DFT results

formula, symmetry, system, functional, mean atomic volume [Å^3/atom]
tetragonal Y2O2Te, I4/mmm, -, r2SCAN+rVV10, 18.9
W3ReSiN3, P-3m1, -, r2SCAN, 12.0
hexagonal Ra3MnS5, P6_3/m, -, r2SCAN+rVV10, 26.9
triclinic Cs3Fe4O7(OH)·H2O, P1, -, PBE, 15.8
1T-VS2, P-3m1, -, r2SCAN, 18.5
cubic YbF2, -, spin polarisation off, r2SCANh, 14.2
LiY2Ni2, P4/mbm, -, r2SCAN+rVV10, 19.6
SrRhF7, P-1, -, r2SCAN, 14.5